DFT results

| formula | space group | system | method | remark | result | measured |
|---|---|---|---|---|---|---|
| SnCdTlKTe4 | I222, no. 23 | (001)-oriented surface, 12.7 Å thick layer | r2SCAN+SOC | doubtful: it includes the strain energy of another functional's geometry | γ_surf 0.18 J m-2 | - |
| NiPt2CoFe4 | P4mm, no. 99 | (110)-oriented surface, 9.4 Å thick layer | r2SCAN | - | net magnetization 1.97 μB per atom | - |
| NbBa2Li3N4 | C2/c, no. 15 | - | MS0 | - | hole conductivity effective mass (directional harmonic mean) 1.808 m₀ | - |
| CoFe3Mn | I4mm, no. 107 | neutral vacant iron site (next to 4 Co and 4 Fe), 25-atom host supercell | mBEEF | - | DOS within ~0.4 eV of E_F 0.628 states/eV per atom; spin polarisation in the vicinity of the Fermi level 0.55 %; total spin moment per cell 46.62 μ_B; highest spin magnetic moment among all atomic sites 2.779 μ_B | - |
| AlGa2AsSb2 | Cm, no. 8 | - | r2SCAN+D3(BJ)-ATM | - | computed widest band gap in the vicinity of the Fermi level 0.735 eV; computed electronic gap between occupied and empty levels 0.735 eV | - |
| PdNiAgIn2 | P3m1 | - | r2SCAN | - | unit-cell edge length a 4.425 Å; cell length c 10.82 Å | - |
| GaAl3Co2Ir4Hf2Ti4 | Fmm2, no. 42 | - | HSE06 | - | DOS within ~0.4 eV of E_F 0.365 states/eV per atom; ΔE_mix vs. P-4m2 Ti2HfIr2CoAl2 and P-4m2 Ti2HfIr2CoGa2 -0.427 meV/atom | - |
| LaInO3 (lanthanum indate) | P2_1/m, no. 11 | (010)-oriented surface, 4.1 Å thick layer | HISS+SOC | - | computed smallest direct gap 4.913 eV | - |
| CoCeGe3 | - | slab model of the (100) surface, thickness: approx. 11 Å | HSE06 | - | work function φ 4.10 eV | - |
| AlNaSi | P4/nmm, no. 129 | neutral aluminum-on-silicon antisite defect, 24-atom host supercell | r2SCAN | doubtful | DOS within ~0.4 eV of E_F 0.143 states/eV per atom | - |
| L21 AlCo2Ta | - | indium atom occupying a tantalum lattice site, site fraction 1/8 | r2SCAN | - | DOS within ~0.4 eV of E_F 0.249 states/eV per atom; spin polarisation in the vicinity of the Fermi level 85.53 %; total spin moment per cell 14 μ_B; highest spin magnetic moment among all atomic sites 1.149 μ_B | - |
| TiTl2LiCl6 | R-3, no. 148 | (10-10)-oriented surface, 8.0 Å thick layer | r2SCAN+rVV10 | doubtful: the smearing may have much effect on the result | highest spin magnetic moment among all atomic sites 0.916 μ_B | - |
| osbornite (titanium nitride) | - | - | r2SCAN | - | DOS within ~0.4 eV of E_F 0.408 states/eV per atom; isotropic shear modulus μ (Hill approximation) 198.6 GPa; Young's modulus (Voigt–Reuss–Hill average) 486.7 GPa; stiffness matrix element C11 611.0 GPa; stiffness matrix element C12 138.0 GPa; stiffness matrix element C44 176.7 GPa | shear modulus = 210 GPa (polycrystal, 298 K), Young's modulus = 343 GPa, C11 = 625 GPa (cubic), C12 = 171 GPa (cubic), C44 = 163 GPa (cubic) |
| HfSc2B6 | P6/mmm, no. 191 | (10-10)-oriented surface, 14.1 Å thick layer | HSE12 | doubtful: it includes the strain energy of another functional's geometry | γ_surf 3.38 J m-2 | - |
| Pt3TeSSe4 | P3, no. 143 | neutral platinum-on-selenium antisite defect (site 2 of 2), pure-element reservoirs, 27-atom supercell | HSE06 | doubtful: it includes the strain energy of another functional's geometry | ΔE_f 0.63 eV | - |
| Zn4Ba2Si3GeO14 | Pm, no. 6 | - | PBEsol | - | ΔE_mix vs. Cmcm BaZn2Si2O7 and Cmcm BaZn2Ge2O7 1.357 meV/atom | - |
| Zn4P2Sb3As3 | P1, no. 1 | - | r2SCAN | - | average distance d_avg from As to the 4 nearest atoms 2.417 Å | - |
| PdCo6 | R-3m, no. 166 | - | PBEsol+DMFT | - | largest long-lived d-shell local moment in the paramagnetic state 0.983 μ_B; largest instantaneous d-shell moment m_inst 1.682 μ_B | - |
| GaIn4Zn3Ba2 | C222, no. 21 | germanium atom occupying an indium lattice site (site 2 of 3), site fraction 1/12 | PBEsol | - | unit-cell edge length a 6.546 Å; b-axis lattice constant 6.567 Å; cell length c 11.36 Å; mean distance between the dopant and its 4 nearest neighbours 2.671 Å; relative variation of the volume per atom -1.008 % | - |
| AlZrMg | P-62m, no. 189 | - | r2SCAN | - | unit-cell edge length a 7.889 Å; cell length c 3.320 Å | - |
| LaAuGaAl2 | Imm2 | (100) surface, 6.5 Å film | PET-OMat-S (machine-learned potential) | - | γ_surf 1.02 J m-2 | - |
| Al4GaN5 | I-4, no. 82 | (100)-oriented surface, 3.5 Å thick layer | TASK | - | computed E_gap 1.75 eV | - |
| LaIrAl | - | (010) film, about 8 Å thick (on the ordered crystal's own axes), with Sb for the outermost Al | vdW-DF-cx | - | DOS within ~0.2 eV of E_F 0.550 states/eV per atom | - |
| SrGe2P2 | R-3m | sheet, 2 layers | BEEF-vdW | - | ionization potential 4.35 eV | - |
| GaInSeTe | - | bismuth atom occupying a selenium lattice site in a sheet, site fraction 1/9 | r2SCAN | doubtful | work function φ 5.68 eV | - |
| Y2CaTe3 | P-3m1, no. 164 | selenium atom occupying a tellurium lattice site (next to 3 Ca and 3 Y), site fraction 1/27 | HSE06 | - | DOS within ~0.4 eV of E_F 0.324 states/eV per atom | - |
| ZnHf4C2Sb | P-6m2, no. 187 | - | AM05 | - | DOS within ~0.4 eV of E_F 0.475 states/eV per atom | - |
| SnNiBaGe2 | I4mm, no. 107 | platinum atom occupying a nickel lattice site, site fraction 1/5 | HSE06 | - | DOS within ~0.4 eV of E_F 0.317 states/eV per atom | - |
| In2Mg2Ca2Ba | R-3m, no. 166 | - | MACE-MPA-0 (machine-learned potential) | - | atomic volume 32.8 Å³/atom | - |
| Ir3HfSc2 | P4/mmm, no. 123 | - | PBEsol | - | bulk elastic modulus 184 GPa | - |
| Cr3Si | Pm-3n | Mn substituting for Cr, 1 in 24 | PBEsol | - | substitution energy 0.01 eV | - |
| IrNi2 | I4/mmm | Pt substituting for Ir, 11.1% Pt | HSE06 | - | DOS within ~0.4 eV of E_F 0.904 states/eV per atom | - |